formula	case	theory	remark	vertical separation between the closest atomic planes of neighboring layers [angstrom]
parallel bilayer of GaSe-type AlS on H-MoTe2 in AbA BccB stacking	stacking written from the bottom layer up, anion sites capitalized, lattice mismatch fully accommodated by strain	rev-vdW-DF2	not checked against measurements; sensitive to the choice of valence shells	3.329
0°-aligned H-MoTe2 homobilayer with the top layer's anions over the bottom layer's cations (AbA BcB)	anion positions in capital letters, lowest atomic plane first	optB86b-vdW	not checked against measurements; sensitive to the choice of valence shells	3.445